Simulation summary

Formula	Space group	Method	DOS effective mass m_d* of the conduction band [m_e]	Conduction band effective density of states N_c at room temperature [cm⁻³]	Splitting between the lowest CB and the next like-spin CB [eV]	Energy distance to the bottom of the conduction band of opposite spin [eV]	Effective mass of a hole (m*_h) [m_e]	Hole DOS effective mass [m_e]
Eu₂ZnO₂BrCl	I4mm, no. 107	r2SCAN	0.27	3.6e+18	0.43	0.14	35	13